According to PBEsol, Ni2Co2GeSi3 in Pm has a density of states within about 0.4 eV of the Fermi level of 0.355 states/eV per atom.

At the revPBE level, Ti4LiNaO6 in P-3m1 (periodic 1/1 multilayer) (remark: doubtful: the average over energy may be far from the value at the Fermi level itself, and can even change the other way) shows a density of states within about 0.4 eV of the Fermi level of 0.348 states/eV per atom.

According to PBE, CoNi3Fe3Mn in Amm2 (periodic 1/1 multilayer) has a density of states within about 0.4 eV of the Fermi level of 1.154 states/eV per atom, a spin polarisation near the Fermi level of -62.35 % and a largest spin moment on one atom of 3.122 μB.

According to BLYP, Co2CaSrO4 in P4/mmm (periodic 1/1 multilayer) has a density of states within about 0.4 eV of the Fermi level of 0.715 states/eV per atom, a spin polarisation near the Fermi level of -76.08 % and a largest spin moment on one atom of 1.803 μB.

According to AM05, AgLiF in P2/m (periodic 1/1 multilayer) has a density of states within about 0.4 eV of the Fermi level of 0.094 states/eV per atom.

At the PBEsol level, Al4WTi in F-43m shows a density of states within about 0.4 eV of the Fermi level of 0.714 states/eV per atom.

According to r2SCAN, L10 PdNi (periodic 1/1 multilayer) has a density of states within about 0.4 eV of the Fermi level of 1.280 states/eV per atom, a spin polarisation near the Fermi level of -77.35 % and a largest spin moment on one atom of 0.923 μB.

According to LDA, TiSiGe2 in P-4m2 has a density of states within about 0.4 eV of the Fermi level of 0.681 states/eV per atom.

At the LDA level, NiCoGe4 in R-3m shows a density of states within about 0.4 eV of the Fermi level of 0.369 states/eV per atom.

According to PBEsol, MgSeO in R3m has a density of states within about 0.4 eV of the Fermi level of 0.714 states/eV per atom.

At the revPBE level, Bi2AuAgBa2 in P-6m2 (periodic 1/1 multilayer) shows a density of states within about 0.4 eV of the Fermi level of 0.104 states/eV per atom.

According to optB88-vdW, In2NSb in P-4m2 has a density of states within about 0.4 eV of the Fermi level of 0.471 states/eV per atom.

According to LDA, MoNbSe2S2 in P3m1 (periodic 2/2 multilayer) (remark: doubtful) has a density of states within about 0.4 eV of the Fermi level of 0.386 states/eV per atom.

According to PBEsol, NbHfSi2C4 in P3m1 (periodic 2/2 multilayer) has a density of states within about 0.4 eV of the Fermi level of 0.265 states/eV per atom.

At the LDA level, TaMoSe4 in P-6m2 shows a density of states within about 0.4 eV of the Fermi level of 0.366 states/eV per atom.

At the LDA level, CsNaAu2 in P4/mmm shows a density of states within about 0.4 eV of the Fermi level of 0.105 states/eV per atom.

According to PBEsol, NbTaN2 in Pmm2 has a density of states within about 0.4 eV of the Fermi level of 0.093 states/eV per atom.

According to r2SCAN, SnNiCuAg in Pm has a density of states within about 0.4 eV of the Fermi level of 0.413 states/eV per atom.

At the LDA level, WMoTi2C2 in P3m1 (periodic 2/2 multilayer) shows a density of states within about 0.4 eV of the Fermi level of 0.547 states/eV per atom.

According to PBEsol, H-phase AlTi2N has a density of states within about 0.4 eV of the Fermi level of 0.453 states/eV per atom.

At the PBE+D3(BJ) level, SnVSe2S2 in P3m1 (periodic 2/2 multilayer) shows a density of states within about 0.4 eV of the Fermi level of 0.475 states/eV per atom, a spin polarisation near the Fermi level of 68.86 % and a largest spin moment on one atom of 1.167 μB.

According to r2SCAN, NiPtSi2 in Pmn21 (remark: doubtful: the average over energy may be far from the value at the Fermi level itself, and can even change the other way) has a density of states within about 0.4 eV of the Fermi level of 0.272 states/eV per atom.

At the r²SCAN+rVV10 level, ZnO in P4/nmm (remark: doubtful) shows a density of states within about 0.4 eV of the Fermi level of 0.035 states/eV per atom.

At the LDA level, LaThZn4 in Pmmm (1 + 1 superlattice) shows a density of states within about 0.4 eV of the Fermi level of 0.938 states/eV per atom.

According to LDA, Pb2CGe in P63mc has a density of states within about 0.4 eV of the Fermi level of 0.341 states/eV per atom.

At the r2SCAN level, FeCoPdNi in R3m shows a density of states within about 0.4 eV of the Fermi level of 1.051 states/eV per atom, a spin polarisation near the Fermi level of -72.81 % and a largest spin moment on one atom of 3.086 μB.

At the revPBE level, Pb2CSn in P3m1 shows a density of states within about 0.4 eV of the Fermi level of 0.488 states/eV per atom.

At the PBE level, SnGeSe4 in P-3m1 (1 + 1 superlattice) shows a density of states within about 0.4 eV of the Fermi level of 0.237 states/eV per atom.

According to PBEsol, CaSr in Pmmn (periodic 2/2 multilayer) has a density of states within about 0.4 eV of the Fermi level of 1.204 states/eV per atom.

According to PW91, V2TiHfC2N2 in P4/mmm (periodic 1/1 multilayer) has a density of states within about 0.4 eV of the Fermi level of 0.568 states/eV per atom.

According to LDA, Sn2CSi in P-4m2 has a density of states within about 0.4 eV of the Fermi level of 0.141 states/eV per atom.

At the PBE level, PdCuNi2Co2 in P3m1 (periodic 2/2 multilayer) shows a density of states within about 0.4 eV of the Fermi level of 1.175 states/eV per atom, a spin polarisation near the Fermi level of -67.73 % and a largest spin moment on one atom of 1.840 μB.